Computed values

r2SCAN+rVV10 run on methylated amorphous SiO2 with 2.8 Si-CH3/nm² and 1.4 OH/nm² (model of SiOCH), reaction C2H3O2* + H2O → AcOH + OH* at a full inhibitor layer of acetic acid (bound by AcOH + OH* → C2H3O2* + H2O; 0.7 per nm²), simulation cell cross-section 1.45 nm² (remark: one patch of a glass that a learned potential made; the slab may have a lower form) finished: H–O separation at the saddle point for the bond that forms = 1.11 Å, O–Si separation at the saddle point for the bond that forms = 1.77 Å, dTS(O–H) of the bond cleaved in the reaction = 1.31 Å, dTS(O–Si) of the bond cleaved in the reaction = 1.85 Å, lower bound on ν_imag of the transition state = 94 cm-1, ZPE correction to ETS (reference: separated reactants) = 0.07 eV
r2SCAN+rVV10 run on amorphous Al2O3 surface bearing 7.2 OH groups per nm², reaction APTES → C9H22NO3Si* + H* (by N-H scission; APTES = (3-aminopropyl)triethoxysilane), simulation cell cross-section 1.11 nm² (remark: crowded by its periodic images; one patch of a glass that a learned potential made; the slab has a lower form) finished: H–O separation at the saddle point for the bond that forms = 1.02 Å, N–Al separation at the saddle point for the bond that forms = 1.85 Å, dTS(N–H) of the bond cleaved in the reaction = 1.80 Å, lower bound on ν_imag of the transition state = 227 cm-1